We ran r²SCAN on HSE06 geometries on the Al–Al complex (Al_Zr–Al_Zr) in baddeleyite (zirconium oxide) (charge -1, spin 1/2, about C1 symmetry, nucleus: Zr with 7 O at 2.09 to 2.25 Å, 3.42 Å from the atom with the most spin) (remark: this charge is never the stable one; the isotropic part lacks core polarization; in a test radical the isotropic part was over 25% off the all-electron value) and found that its axial hyperfine parameter b of ⁹¹Zr (defined by A∥ = a + 2b) is -0.16 MHz.